We ran DD-r2SCAN on a lattice vacancy in Ge (net spin moment: 2 μB for charge -2, 1 μB for charge -3) (remark: the spin is unsure; such values missed their lab check) and found that its FWHM at 0 K of the luminescence from hole capture by a centre of charge -3 is 0.04 eV.
When a Si dangling bond (backed by one Ge, one O and one Si) (charge +1; 0.9 Å into the Si0.75Ge0.25 from the Si0.75Ge0.25/SiO2 interface at the channel's upper face; nearest its centre are Si at 0.0 Å, O at 1.6 Å and Si at 2.3 Å) in a stack of HfO$_2$/SiO$_2$ on strained Si$_{0.75}$Ge$_{0.25}$(001) lattice-matched in plane to Si is calculated with PBEsol on HSE06 geometries (remark: atoms' shifts narrowly missed their lab check; one small model of the interface; the alloy is an ordered stand-in), the initial-state Si 2p core-level shift (CLS) in binding energy due to the defect for a single atom at 3.9 Å from its centre (highest in value of 3 inequivalent sites there) is 0.36 eV and the initial-state contribution to the defect-induced Si 2p binding-energy shift ΔE$_B$, averaged over 2 atoms at a distance of 4.0 Å from the defect center is 0.27 eV.